Calculated properties

Mg3Hf3NiPd5 [Cmm2] / optB88-vdW (remark: doubtful: it includes the strain energy of another functional's geometry) / energy of mixing from MgHfPd2 and MgHfNi2 in the P4/mmm structure: 1.126 meV/atom